{"compound": "orthorhombic Nb₄Co₃Rh", "space_group": "Fmm2, No. 42", "method": "r2SCAN meta-GGA", "remark": "doubtful: the cell and its end members may not have kept one structure", "mixing enthalpy with respect to Pmma NbRh and Pmma NbCo [meV atom⁻¹]": 30.30}